## Co1 Ni1 Pd2 [Pmm2], (110)-oriented surface, 6.4-Å-thick slab
WC results
remark: doubtful: it includes the strain energy of another functional's geometry
surface formation energy: 2.02 J m⁻²

## Cu2 F5 Li1 [Cmcm], (001)-oriented surface, 4.9-Å-thick slab
revPBE results
remark: doubtful: it includes the strain energy of another functional's geometry
surface formation energy: 0.58 J m⁻²

## As1 Tl1 [F-43m], (110)-oriented surface, 11.2-Å-thick slab
MACE-MPA-0 (machine-learned potential) results
surface formation energy: 0.29 J m⁻²

## In1 N3 Sc1 Y1 [P3m1], (11-20)-oriented surface, 5.0-Å-thick slab
revPBE results
remark: doubtful: it includes the strain energy of another functional's geometry
surface formation energy: 2.09 J m⁻²

## rock salt ZrN, (001)-oriented surface, 20.5-Å-thick slab
GGA-PBE results
remark: doubtful: it includes the strain energy of another functional's geometry
surface formation energy: 1.34 J m⁻²

## Ga1 In2 P3 [Imm2], (100)-oriented surface, 4.0-Å-thick slab
PET-OMat-S (machine-learned potential) results
surface formation energy: 0.49 J m⁻²

## WMoGeSi3 [Amm2], (010) surface, 6.8 Å film
GGA-PBEsol results
surface formation energy: 2.33 J m⁻²

## Al2 Li1 Ni1 [Fm-3m], (110)-oriented surface, 8.3-Å-thick slab
PET-OMat-S (machine-learned potential) results
surface formation energy: 1.19 J m⁻²

## Li2 Na2 Se1 Te1 [R3m], (11-20)-oriented surface, 9.4-Å-thick slab
GGA-PBE results
remark: doubtful: it includes the strain energy of another functional's geometry
surface formation energy: 0.26 J m⁻²

## Ag1 Al5 [C2/m], (100)-oriented surface, 21.0-Å-thick slab
MACE-MPA-0 (machine-learned potential) results
surface formation energy: 0.71 J m⁻²

## nickeline (NiAs) [P63/mmc], (10-10)-oriented surface, 12.6-Å-thick slab
GGA-PBE results
surface formation energy: 0.78 J m⁻²

## Mg1 Ni1 O2 [R-3m], (11-20)-oriented surface, 7.4-Å-thick slab
GGA-PBE results
remark: doubtful: it includes the strain energy of another functional's geometry
surface formation energy: 2.06 J m⁻²

## antifluorite Mg2Ge, (111)-oriented surface, 3.7-Å-thick slab
PW91 results
remark: doubtful: it includes the strain energy of another functional's geometry
surface formation energy: 0.62 J m⁻²

## C2 Ti1 W1 [P-6m2], (11-20)-oriented surface, 7.2-Å-thick slab
GGA-PBEsol results
surface formation energy: 2.47 J m⁻²

## O4 Si1 Sn1 [Cmmm], (010)-oriented surface, 6.4-Å-thick slab
GGA-PBEsol results
surface formation energy: 1.07 J m⁻²

## CoPtGeSi [P21], (100) surface, 4.8 Å film
GGA-PBE results
surface formation energy: 0.70 J m⁻²